Calculated properties

TaNb3Al12 (No. 10), point defect Ge_Al (site 1 of 6), 1 out of 24; DFT-PBEsol; energy of substitution 0.46 eV
IrSF (No. 156); HISS; theoretical lowest direct bandgap 3.778 eV
MnPdTe4 (No. 12); DFT-PBEsol (remark: without LO-TO splitting); highest phonon wavenumber at q = 0 (without LO–TO splitting) 231 1/cm
CuGaSTe (No. 9), (010) face, film thickness 8.0 Å; DFT-HSE06; electron affinity 3.39 eV